Calculated properties

Formula	Space group	Theory	Remark	net magnetization [Bohr magnetons per atom]
LuYBi2O6	R3	r2SCAN+D4	-	0.00
AlGe2Br4F3	P-6m2	rev-vdW-DF2	-	0.00
Sr2BiSbO6	P2_1/c	HSE06 hybrid DFT	-	0.00
Ti5NbCuGe	Pmm2	r2SCAN meta-GGA	-	0.00
CaPr2Cu4P4	P-3m1	r2SCAN meta-GGA	4f moments left out	0.00
Cs2PbBi2Te5	R-3m	r2SCAN+rVV10	-	0.00
WPoOCl6	C2	r2SCAN+rVV10	-	0.00
Na2WO4	C2/c	r2SCAN meta-GGA	-	0.00
Au3Bi	Pm-3n	r2SCAN meta-GGA	-	0.00
KLiO	P6_3/mmc	r2SCAN meta-GGA	-	0.00
AuCu3-type LaPd3	-	r2SCAN meta-GGA	-	0.00
ZrBrCl	C2/m	r2SCAN meta-GGA	-	0.00
Sn3Te2I2	R-3m	r2SCAN meta-GGA	-	0.00
KMgSb	P4/nmm	r2SCAN meta-GGA	-	0.00
CeCl2F6	Imm2	r2SCAN+rVV10	-	0.00
AuPO4	C2/c	r2SCAN+rVV10	-	0.00
AlI5	P6_3/mcm	rev-vdW-DF2	-	0.00
HoCu3Br6	R3	r2SCAN meta-GGA	4f moments left out	0.00
AgTaOCl4	C2	r2SCAN+rVV10	-	0.00
Mg2Al	P-62m	DFT (PBE)	-	0.00
AcTcN3	Pm-3m	r2SCAN+rVV10	-	0.00
LiAlF4	Cccm	r2SCAN meta-GGA	-	0.00
NaGaTeS	Cc	r2SCAN+rVV10	-	0.00
Ca(OCN)2	Immm	rev-vdW-DF2	-	0.00